DFT results

Zr3SSe3Te2 in #156, phosphorus-for-tellurium substitution (site 1 of 2), 1 in 8 / HSE06+D3(BJ) / density of states within about 0.4 eV of the Fermi energy: 0.131 states/eV per atom
V10Mo in #12 / DFT-PBEsol / density of states within about 0.4 eV of the Fermi energy: 1.472 states/eV per atom
NbPd12Al3 in #123, zinc-for-palladium substitution (site 2 of 5), 4.17% Zn / DFT (r2SCAN) / density of states within about 0.4 eV of the Fermi energy: 0.359 states/eV per atom
BaSr2SnN in P2/m, Rb substituting for Ba, 1 in 6 / DFT (r2SCAN) / density of states within about 0.4 eV of the Fermi energy: 0.869 states/eV per atom
Hf6Re2WPt3 in #65 / BEEF-vdW / density of states within about 0.4 eV of the Fermi energy: 0.556 states/eV per atom / mixing energy relative to Hf2RePt and Hf2WPt in the P4/mmm structure: -1.693 meV/atom
FeN2 in Pnnm / vdW-DF2 / density of states within about 0.4 eV of the Fermi energy: 1.091 states/eV per atom
Sr10Bi4O3 in I4/mmm / vdW-DF2 / density of states within about 0.4 eV of the Fermi energy: 0.476 states/eV per atom
LaPd5P in P4/mmm / vdW-DF / density of states within about 0.4 eV of the Fermi energy: 0.375 states/eV per atom